First-principles data

| compound | space group | method | σ<sub>abs</sub>/V for a small spherical nanoparticle in water at λ = 400–700 nm [μm²/μm³] | σ<sub>abs</sub>/V for a small spherical nanoparticle in water at λ = 700–1350 nm [μm²/μm³] |
|---|---|---|---|---|
| SrAu<sub>5</sub>Si<sub>2</sub> | Immm | DFT (r2SCAN) | 22 | 5.6 |
| Sr2Au | Pnnm | DFT (r2SCAN) | 66 | 6.6 |
| InSn<sub>2</sub>Sb<sub>3</sub> | I4/mmm | r2SCAN+rVV10 | 6.9 | 2.0 |
| NpAm<sub>4</sub>O<sub>10</sub> | I4/mmm | DFT (r2SCAN) | 8.6 | 21 |